DFT results

Task: estimate the r2SCAN+rVV10 result for tetragonal ordered PbTe0.5Se0.5 (P4/mmm) (at the lattice parameters of Ba2TeSe).
Answer: N(E) within ~0.2 eV of EF 0.441 states/eV per atom and mean carrier speed at the Fermi energy 3.197 10⁵ m/s

Task: estimate the PBEsol result for cubic Sn2Ge (Fm-3m).
Answer: N(E) within ~0.2 eV of EF 0.401 states/eV per atom and mean carrier speed at the Fermi energy 9.521 10⁵ m/s

Task: estimate the PBEsol+SOC result for tetragonal AlCo4Ti5 (P4/mmm) (remark: doubtful).
Answer: N(E) within ~0.2 eV of EF 1.013 states/eV per atom

Q: What does r2SCAN give for Fe2CoGe (F-43m)?
A: The N(E) within ~0.2 eV of EF is 0.671 states/eV per atom, the mean carrier speed at the Fermi energy is 3.624 10⁵ m/s, the spin polarization near the Fermi level is -38.64 % and the maximum local spin moment is 2.815 μB.

Q: What does SOGGA11 give for BaAu2 (P6/mmm) (on the lattice of BaGe2)?
A: The N(E) within ~0.2 eV of EF is 0.499 states/eV per atom, the Hill shear modulus is 6.79 GPa, the Young's modulus E in the Hill approximation is 19.48 GPa, the elastic stiffness coefficient c11 is 101.4 GPa, the elastic stiffness coefficient c12 is 99.46 GPa and the elastic stiffness coefficient c13 is 22.78 GPa.

Task: estimate the HSE06 result for cubic Pt3Ta (Pm-3m) ((110) biaxial strain, ε = -1%).
Answer: N(E) within ~0.2 eV of EF 0.873 states/eV per atom and mean carrier speed at the Fermi energy 3.500 10⁵ m/s

Q: What does r2SCAN give for SrTi2HfO6 (P4/mmm) (at 6 GPa)?
A: The N(E) within ~0.2 eV of EF is 0.451 states/eV per atom.

Q: What does PBEsol give for tetragonal CuAuSb2O2Se2 (P-4m2)?
A: The N(E) within ~0.2 eV of EF is 0.059 states/eV per atom.

Q: What does HSE06 give for tetragonal Ga2Hf3 (P4/mbm) (at the lattice parameters of Hf3Si2)?
A: The N(E) within ~0.2 eV of EF is 0.824 states/eV per atom.

Task: estimate the PBEsol result for tetragonal ScSmSi (I4/mmm) ((100) biaxial strain, ε = +1.2%).
Answer: N(E) within ~0.2 eV of EF 3.886 states/eV per atom, spin polarization near the Fermi level 90.62 %, maximum local spin moment 5.474 μB, E_strained − E_unstrained 1.275 meV/atom and average in-plane stress (σxx + σyy)/2 (tensile > 0) 1.247 GPa

Q: What does v2-sregTM give for trigonal Ti2ReS2Se4 (P3m1)?
A: The N(E) within ~0.2 eV of EF is 0.395 states/eV per atom.

Q: What does PBEsol give for Sr2HfTiSe6 (P4mm) (at 0.5 GPa)?
A: The N(E) within ~0.2 eV of EF is 0.176 states/eV per atom.

Task: estimate the HLE17 result for monoclinic Si2Te5 (C2/m).
Answer: N(E) within ~0.2 eV of EF 0.226 states/eV per atom

Task: estimate the PBEsol result for orthorhombic ordered TaGa0.75Al0.25 (Pmm2) ([001] axis strained by +1.5%, remaining dimensions unchanged).
Answer: N(E) within ~0.2 eV of EF 0.241 states/eV per atom, E_strained − E_unstrained 3.259 meV/atom and uniaxial stress (tension positive) 4.155 GPa

Task: estimate the r2SCAN+rVV10 result for In4Pd2GaAl (P-6m2).
Answer: N(E) within ~0.2 eV of EF 0.380 states/eV per atom

Task: estimate the PBEsol result for TiRu2MoN4 (P-3m1).
Answer: N(E) within ~0.2 eV of EF 0.783 states/eV per atom

Q: What does PBEsol give for ZnSnH6 (R-3)?
A: The N(E) within ~0.2 eV of EF is 0.127 states/eV per atom.

Q: What does WC give for CuAl5 (P-3m1)?
A: The N(E) within ~0.2 eV of EF is 0.409 states/eV per atom.

Q: What does HSEsol give for tetragonal molybdenum monoboride?
A: The N(E) within ~0.2 eV of EF is 0.265 states/eV per atom.

Q: What does LDA give for cubic aluminum (Al) (Im-3m) (under an applied pressure of 2.5 GPa)?
A: The N(E) within ~0.2 eV of EF is 0.410 states/eV per atom and the mean carrier speed at the Fermi energy is 16.16 10⁵ m/s.

Task: estimate the PBEsol result for orthorhombic In2AlPdRh2Zr3 (Amm2) ((001) biaxial strain, ε = -2%).
Answer: N(E) within ~0.2 eV of EF 0.498 states/eV per atom and average in-plane stress (σxx + σyy)/2 (tensile > 0) -4.266 GPa

Task: estimate the revTPSS result for tetragonal La5As4Bi (I4/mmm).
Answer: N(E) within ~0.2 eV of EF 0.096 states/eV per atom

Q: What does PBEsol give for hexagonal Ga2Mo2C (P6_3/mmc) ([0001] axis strained by +1.6%, remaining dimensions unchanged)?
A: The N(E) within ~0.2 eV of EF is 0.398 states/eV per atom, the E_strained − E_unstrained is 4.056 meV/atom and the uniaxial stress (tension positive) is 5.592 GPa.

Task: estimate the TM result for monoclinic Sn2NbSe6 (C2/m) (under an applied pressure of 2 GPa).
Answer: N(E) within ~0.2 eV of EF 0.231 states/eV per atom

Task: estimate the WC result for tetragonal SnNiCo2 (P4/mmm) (at the lattice parameters of Pd2NiSn).
Answer: N(E) within ~0.2 eV of EF 1.697 states/eV per atom, mean carrier speed at the Fermi energy 1.338 10⁵ m/s, spin polarization near the Fermi level -76.98 % and maximum local spin moment 1.187 μB

Task: estimate the HSE06 result for YTi2As3 (I4/mmm).
Answer: N(E) within ~0.2 eV of EF 0.510 states/eV per atom

Q: What does r2SCAN+SOC give for Sc5Bi4S (I4/mmm)?
A: The N(E) within ~0.2 eV of EF is 0.313 states/eV per atom.

Q: What does r2SCAN give for orthorhombic RuSb (Pnma)?
A: The N(E) within ~0.2 eV of EF is 0.904 states/eV per atom.

Q: What does r2SCAN+D3(BJ) give for monoclinic V2FeS6 (C2/m) (under uniaxial strain of +2% in the [010] direction)?
A: The N(E) within ~0.2 eV of EF is 0.315 states/eV per atom, the E_strained − E_unstrained is 1.694 meV/atom and the uniaxial stress (tension positive) is 1.998 GPa.

Task: estimate the PBEsol result for orthorhombic AlV8 (Immm) (remark: doubtful: it relaxed to a cell whose proportions differ from the given one's by over 8%).
Answer: N(E) within ~0.2 eV of EF 1.338 states/eV per atom

Task: estimate the PBEsol result for tetragonal PdIr3La2Si4 (P-4m2).
Answer: N(E) within ~0.2 eV of EF 0.612 states/eV per atom, Hill shear modulus 49.95 GPa, Young's modulus E in the Hill approximation 136.3 GPa, elastic stiffness coefficient c11 238.9 GPa, elastic stiffness coefficient c12 112.4 GPa and elastic stiffness coefficient c13 140.6 GPa

Task: estimate the WC result for rhombohedral silicon (Si) (R-3m).
Answer: N(E) within ~0.2 eV of EF 0.415 states/eV per atom